Interstitial Ir in wurtzite GaN (space group P63mc) (charge +2, spin 1/2, about Cs symmetry, nucleus: Ga with 4 N at 1.92 to 1.96 Å, 5.45 Å from the atom with the most spin) was studied in r2SCAN on HSE06 geometries (remark: this charge is never the stable one; the isotropic part lacks core polarization; in a test radical the isotropic part was over 25% off the all-electron value), where its isotropic hf interaction constant a of ⁶⁹Ga equals 5.34 MHz and its dipolar hyperfine coupling T(⁶⁹Ga) (A∥ = A_iso + 2T) equals 2.44 MHz.
Tin on the arsenic site (Sn_As) in zinc-blende GaAs (space group F-43m) (charge 0, spin 1/2, about C1 symmetry, nucleus: Ga with 3 As at 2.43 to 2.45 Å and 1 Sn at 2.65 Å, 2.65 Å from the atom with the most spin) was studied in r2SCAN on HSE06 geometries (remark: probably depends on the cell's size; sensitive to the k-mesh; the isotropic part lacks core polarization; in a test radical the isotropic part was over 25% off the all-electron value), where its isotropic hf interaction constant a of ⁶⁹Ga equals 35.6 MHz and its dipolar hyperfine coupling T(⁶⁹Ga) (A∥ = A_iso + 2T) equals 38.8 MHz.
Within PBEsol on HSE06 geometries, titanium on the gallium site complexed with germanium on the gallium site (Ti_Ga–Ge_Ga) in monoclinic Ga2O3 (charge +1, spin 1/2, on the Ga site with 4 O at a mean 1.84 Å and the Ga site with 6 O at a mean 2.00 Å, about C1 symmetry, nucleus: Ga with 4 O at 1.82 to 1.88 Å, 3.32 Å from the atom with the most spin) (remark: rough, as it's sensitive to the k-mesh; the isotropic part lacks core polarization) is found to have an isotropic hf interaction constant a of ⁶⁹Ga of 25.1 MHz and a dipolar hyperfine coupling T(⁶⁹Ga) (A∥ = A_iso + 2T) of 1.03 MHz.
Within r2SCAN on HSE06 geometries, chromium on the gallium site (Cr_Ga) in cubic GaP (charge 0, spin 3/2, about C3v symmetry, nucleus: Ga with 4 P at 2.36 to 2.38 Å, 3.83 Å from the atom with the most spin, mean of 6 alike) (remark: the isotropic part lacks core polarization; in a test radical the isotropic part was over 25% off the all-electron value) is found to have an isotropic hf interaction constant a of ⁶⁹Ga of 26.4 MHz and a dipolar hyperfine coupling T(⁶⁹Ga) (A∥ = A_iso + 2T) of 0.84 MHz.
Technetium on the gallium site in InGaZnO$_{4}$ (space group #10) (Ga and Zn ordered in rows, charge 0, spin 2, about Cs symmetry, nucleus: Ga with 5 O at 1.91 to 2.02 Å, 3.15 Å from the atom with the most spin) was studied in DD-PBE0 on HSE06 geometries (remark: the isotropic part lacks core polarization), where its isotropic hf interaction constant a of ⁶⁹Ga equals 23.8 MHz and its dipolar hyperfine coupling T(⁶⁹Ga) (A∥ = A_iso + 2T) equals 0.93 MHz.